Calculated properties

With r²SCAN+U, we obtain for Rb3Na2UF9 (space group P-3m1) an E(VB) − E(VB−1) in the spin channel of the valence-band maximum of 0.23 eV and an energy separation between the spin-up and spin-down valence-band maxima of 1.80 eV.
Calculations on orthorhombic Ni5Pt6Ga (space group Cmmm) with r²SCAN yield a formation energy from the elements of -0.24 eV atom⁻¹.
With r²SCAN shifted to the HSE06 gap, we obtain for monoclinic Nb3Sb(PO4)6 (space group Pc) a n(0) of 1.88, a high-frequency dielectric constant of 3.52, a n(589 nm) of 1.95, a long-wavelength birefringence of 0.012, a Δn(589 nm) of 0.015 and an Abbe no. of 13.
Calculations on C6H8FeKN3O10 (space group P2/c) with r²SCAN+U+rVV10 yield an electron effective mass of 2.90 m_0.
Calculations on monoclinic LiCeP4O12 (space group C2/c) with r²SCAN+U yield a mean Li Bader volume of 3.1 Å³, a mean Ce Bader volume of 17.5 Å³, a mean P Bader volume of 2.8 Å³ and a mean O Bader volume of 16.4 Å³.
With r²SCAN+SOC, we obtain for edgarbaileyite (Hg6Si2O7) a VB spin splitting of 0.00 meV, an α (VB spin splitting) of 0.00 eV Å, a SOC-induced conduction-band spin splitting of 0.00 meV and a CB spin-splitting coefficient α of 0.00 eV Å.
Calculations on monoclinic CsMnP4O12 (space group P2_1) with r²SCAN+U yield a rigidity modulus of 23.5 GPa, an E of 57.9 GPa, a transverse contraction ratio of 0.23, a density of 3.22 g/cc, a bulk modulus B of 34.4 GPa and an elastic anisotropy (universal index) of 0.75.
Calculations on rhombohedral Cs3ZnMn2Cl9 (space group R3m) with r²SCAN+U+rVV10 shifted to the HSE06 gap yield a n(0) of 1.77, a high-frequency dielectric constant of 3.14, a n(589 nm) of 1.80, a long-wavelength birefringence of 0.011, a Δn(589 nm) of 0.012 and an Abbe no. of 41.
Calculations on Co2FeGe (space group P4/mmm) with r²SCAN yield a DOS at EF of 0.23 per eV per atom.
Calculations on Pt2AuAl2 (space group P4/mbm) with r²SCAN yield a real permittivity ε′ at 633 nm of 1.5 and an imaginary part of the dielectric function at 633 nm of 19.
Calculations on orthorhombic Sr2CeZnS5 (space group Cmc2_1) with r²SCAN shifted to the HSE06 gap yield a calculated energy difference ΔE (absorption onset minus band gap) of 0.45 eV, an optical absorption edge at 10 μm⁻¹ (direct transitions only) of 2.86 eV, an α at 589 nm (direct transitions only) of 0.11 per μm and an ideal solar cell efficiency for a 0.5 μm thick absorber with direct absorption only of 13.5 %.
With r²SCAN+rVV10, we obtain for rhombohedral CsLi2PuBr6 (space group R3) an on-site magnetic moment m_Pu of 4.81 μB.